With DFT (LDA), we obtain for the (110) facet of Ca$_5$Mg$_4$Al (P4/mmm) (8.2 Å thin film) (remark: doubtful: it includes the strain energy of another functional's geometry) a surface energy per unit area of 0.7 J m⁻².
With DFT-r2SCAN, we obtain for the point defect Ge$_{Si}$ (5-fold site) in SrNiSi$_3$ (I4mm) (1 out of 27) a N(E) within ~0.4 eV of E$_F$ of 0.309 states/eV per atom.